Formula, Symmetry, System, Functional, Remark, Result
Ga7AlAs8, F-43m, "O on As's site, an ordered alloy, on the 16e site with 1 Al + 3 Ga neighbours at a mean 2.45 Å", r2SCAN with HSE06 band edges, "spin-orbit coupling matters here, and is left out; this method missed its lab check", E(-/+) - E_VBM 0.89 eV; E_CBM - E(-/+) 0.59 eV
monoclinic HfO2, P21/c, "Sc on Hf's site next to W on Hf's site, in its lowest form at each charge", r2SCAN, not checked against measurements, "E(0/+) - E_VBM 2.45 eV; pressure dependence of the (+1/0) level above EV, d(ET − EV)/dP 11 meV/GPa; shift per unit pressure of the (+1/0) trap depth measured from the conduction band edge, EC − ET -6 meV/GPa"
monoclinic Ga2O3, -, "potassium on the gallium site, on the 4i site with 6 O neighbours at a mean 2.00 Å", HSE06, the host's gap may be too narrow, E(-/0) - E_VBM 1.34 eV; E_CBM - E(-/0) 2.86 eV
cubic ordered AlSb0.75As0.25, P-43m, "boron on the antimony site, an ordered alloy", r2SCAN+rVV10 with HSE06 band edges, "not converged with the cell's size; spin-orbit coupling matters here, and is left out", E(2-/-) - E_VBM 0.47 eV; E_CBM - E(2-/-) 0.96 eV
ordered Hf0.5Zr0.5O2, Cmmm, sodium on the zirconium site, DD-RSH-CAM, -, E(0/+) - E_VBM 1.58 eV
hafnon (HfSiO4), -, "phosphorus–titanium defect pair (P_Si–Ti_Hf), in its lowest form at each charge", DD-r2SCAN, not checked against measurements, "E(0/+) - E_VBM 3.91 eV; pressure dependence of the (+1/0) level above EV, d(ET − EV)/dP 32 meV/GPa; shift per unit pressure of the (+1/0) trap depth measured from the conduction band edge, EC − ET -8 meV/GPa"
ceria (CeO2), Fm-3m, gadolinium on the cerium site, G0W0@r2SCAN + r2SCAN relaxation energies, r2SCAN misplaces the host's 4f levels; the host's gap may be too narrow; the carriers probably lie mostly on the host's atoms; not converged with the cell's size; not checked against measurements, E(+/2+) - E_VBM 0.47 eV
Fe substitutional at the Zr site of freestanding single-layer 1T-ZrSe2, -, -, r2SCAN+rVV10 with spin–orbit coupling, such values missed their lab check, E(2-/-) - E_VBM 0.90 eV; E_CBM - E(2-/-) -0.21 eV; position of the -1/-2 defect transition level relative to E_vac -4.93 eV
NO on S's site in free-standing monolayer 1T-SnS2, -, -, rev-vdW-DF2, the same atoms are lower as another defect; such values missed their lab check, E(0/+) - E_VBM 0.13 eV; E_CBM - E(0/+) 1.35 eV; position of the +1/0 defect transition level relative to E_vac -6.81 eV
alpha-GaN, -, "calcium–vacancy defect pair (Ca_Ga–V_Ga), net spin 1 μB at charge -1 and 2 μB at charge -2, in a metastable form at charge -1", HISS, may be a broken-symmetry spin state; one charge is never the lowest (negative U); the pair isn't bound at some charges; this method missed its lab check, E(2-/-) - E_VBM 2.09 eV; E_CBM - E(2-/-) 1.97 eV
cubic Y2O3, -, "nitrogen–nitrogen defect pair (N_O–N_O), in its lowest form at each charge", HSE06, not checked against measurements, "E(2+/3+) - E_VBM 1.61 eV; pressure dependence of the (+3/+2) level above EV, d(ET − EV)/dP -37 meV/GPa; shift per unit pressure of the (+3/+2) trap depth measured from the conduction band edge, EC − ET 66 meV/GPa"
alpha-Al2O3, R-3c, "carbon on the aluminum site, net spin 1 μB at charge +2 and 0 μB at charge +1", r2SCAN, this method missed its lab check, E(+/2+) - E_VBM 0.02 eV; E_CBM - E(+/2+) 7.13 eV
tetragonal perovskite PbTiO3, -, "selenium on the oxygen site, on the 1b site with 1 Ti neighbours at a mean 1.76 Å", r2SCAN with HSE06 band edges, an unsure finite-size correction; the host's gap is unsure, E(+/6+) - E_VBM 0.52 eV; E_CBM - E(+/6+) 2.54 eV
monoclinic As2Se3, P21/c, "Ni on As's site, on the 4e site with 3 Se neighbours at a mean 2.42 Å", DD-RSH-CAM, a less sure level; less sure for a partly filled d or f shell; this method missed its lab check, E(0/+) - E_VBM 0.27 eV; E_CBM - E(0/+) 1.89 eV; E(-/0) - E_VBM 0.51 eV; E_CBM - E(-/0) 1.65 eV
wurtzite AlN, P63mc, "calcium–vacancy defect pair (Ca_Al–V_N), net spin 0 μB at charge 0 and 1 μB at charge -1", HSE06, -, E(-/0) - E_VBM 4.60 eV; E_CBM - E(-/0) 0.99 eV
YAG (Y3Al5O12), Ia-3d, Ir on Y's site, HSE06, "spin-orbit coupling matters here, and is left out; less sure for a partly filled d or f shell; the host's gap may be too narrow", E(2-/-) - E_VBM 4.12 eV; E_CBM - E(2-/-) 2.17 eV
cubic ordered ZnSe0.25S0.75, P-43m, "arsenic on the zinc site, an ordered alloy", HSE06, a charge may not be stable; the host's gap may be too narrow, E(2+/3+) - E_VBM 0.06 eV; E_CBM - E(2+/3+) 2.97 eV; E(+/2+) - E_VBM 0.25 eV; E_CBM - E(+/2+) 2.78 eV
MgAl2O4 spinel, Fd-3m, hafnium on the magnesium site, HSE06, "spin-orbit coupling matters here, and is left out; less sure for a partly filled d or f shell; the host's gap may be too narrow", E(-/+) - E_VBM 6.70 eV; E_CBM - E(-/+) 0.48 eV
C, Fd-3m, "W on C's site, net spin 0 μB at charge -2 and 1 μB at charge -3", HSE06, an unsure charge correction, E(3-/2-) - E_VBM 5.21 eV; E_CBM - E(3-/2-) 0.09 eV
beta-Si3N4, -, "vacancy–hydrogen defect pair (V_Si–H_i), net spin 1 μB at charge 0 and 0 μB at charge -1", HSE06, -, E(-/0) - E_VBM 1.10 eV; E_CBM - E(-/0) 4.67 eV
4H-SiC, P63mc, "Si on C's site next to interstitial H, on the hexagonal site of C, net spin 1 μB at charge 0 and 0 μB at charge -1, in a metastable form at charge -1", DD-r2SCAN, one charge is never the lowest (negative U), E(-/0) - E_VBM 1.93 eV; E_CBM - E(-/0) 1.57 eV
cubic ordered AlSb0.125As0.875, F-43m, "fluorine on the antimony site, an ordered alloy", HSE06, -, E(0/2+) - E_VBM 0.63 eV; E_CBM - E(0/2+) 1.03 eV
tetragonal ordered Mg0.5Zn0.5Se, P-4m2, "boron interstitial defect, an ordered alloy", r2SCAN+rVV10 with HSE06 band edges, a lower state may be missing; the host's gap may be too narrow, E(+/3+) - E_VBM 1.02 eV; E_CBM - E(+/3+) 1.92 eV; E(0/+) - E_VBM 2.06 eV; E_CBM - E(0/+) 0.88 eV; E(-/0) - E_VBM 2.40 eV; E_CBM - E(-/0) 0.54 eV
Cu2O, Pn-3m, Ir on Cu's site, HSE06, "spin-orbit coupling matters here, and is left out; less sure for a partly filled d or f shell", E(0/+) - E_VBM 0.45 eV; E_CBM - E(0/+) 1.58 eV; E(-/0) - E_VBM 1.44 eV; E_CBM - E(-/0) 0.59 eV